formula & system & theory & remark & avg. ICOHP (Si–Si back bonds, intact), before modification, surface Si binding 1 added F [eV] & final-state average ICOHP of the unbroken back bonds to Si of surface Si atoms having 1 added F neighbors [eV] \\
\hline
Si(100)-(2×1) with mixed OH/H termination (one OH and one H on every dimer, all OH on a common side of the row) in which 2.5 OH/nm² have been swapped for F & periodic surface cell, 1.18 nm² in area & r²SCAN+rVV10 & from a provisional projection & -5.39 & -5.48 \\